Simulation summary

* MoBrCl3 (space group C2/m): r2SCAN+rVV10 calculated band gap 0.19 eV